Ga3AsP2 in P21, Sn substituting for Ga (site 2 of 3), 1 in 12; DFT (PBE) (remark: doubtful: it includes the strain energy of another functional's geometry); substitutional energy 1.5 eV
orthorhombic ordered Hf<sub>0.75</sub>Zr<sub>0.25</sub>N in Imm2, #44, lead substituting for hafnium (PbHf) (site 1 of 2), 16.7% Pb-doped; r2SCAN meta-GGA; density of electronic states g(E) within roughly 0.4 eV on either side of the Fermi level 0.271 states/eV per atom